First-principles data

| Crystal | Symmetry | Case | Functional | Remark | Result |
|---|---|---|---|---|---|
| 4H-SiC | P63mc | vanadium on the Si site complexed with B on the C site, 4H polytype, charge -1, spin 1/2, on the quasi-cubic site of C and the quasi-cubic site of Si, about Cs symmetry | PBEsol on HSE06 geometries | a mean over unlike nuclei or directions; sensitive to the k-mesh | net spin magnetization summed over all B sites -0.02 electrons; net spin magnetization summed over all C sites 0.04 electrons; net spin magnetization summed over all Si sites 0.13 electrons; net spin magnetization summed over all V sites 0.85 electrons |
| zinc-blende BN | - | Cr on the B site, charge -1, spin 2, about Cs symmetry | PBEsol on HSE06 geometries | - | net spin magnetization summed over all B sites 0.50 electrons; net spin magnetization summed over all Cr sites 2.97 electrons; net spin magnetization summed over all N sites 0.53 electrons |